Simulation summary

Ge3As2Te3 [Cm] | r2SCAN+rVV10 | crystallographic density D_x 6.09 g/cm^3 | cohesion energy 3.20 eV atom⁻¹ | DOS at the Fermi level 0.025 per eV per atom
Sn3Zr5Ge [P6_3/mcm, hexagonal] | PBE | crystallographic density D_x 7.55 g/cm^3 | energy relative to competing phases -54 meV per atom | cohesion energy 5.63 eV atom⁻¹ | DOS at the Fermi level 0.55 per eV per atom